{"compound": "Ag2In2Sn", "space_group": "No. 8", "method": "AM05", "remark": "doubtful: it includes the strain energy of another functional's geometry", "formation energy [eV per atom]": 0.0}
{"compound": "barium carbonate (BaCO3)", "space_group": "No. 12", "method": "SCAN", "remark": "doubtful: it includes the strain energy of another functional's geometry", "formation energy [eV per atom]": -2.4, "lab value": "BaCO3 (witherite, Pnma): formation enthalpy = -2.5264 eV/atom (298.15 K)"}